Simulation summary

| Formula | Case | Theory | Remark | log10 of the equilibrium fractional coverage by the intact molecule at 250 °C, ignoring reactions |
|---|---|---|---|---|
| model SiOCH: methylated a-SiO2, 2.8 Si-CH3 nm⁻², 1.4 OH nm⁻² | tetrakis(dimethylamido)hafnium adsorbed, surface cell area 1.45 nm², p = 10 Pa | transition-state theory on rev-vdW-DF2//r2SCAN+rVV10 | not checked against measurements; one patch of a glass that a learned potential made; the slab may have a lower form | -10.0 |